DFT results

formula	space group	case	theory	shortest Ir–Se bond length, q = 0 [Å]	Ir off-site displacement, q = 0 [Å]
arsenic triselenide	C2/m	iridium at the arsenic position (IrAs), on the 4i site with 6 Se neighbours at a mean 2.68 Å	r²SCAN+rVV10	2.48	0.18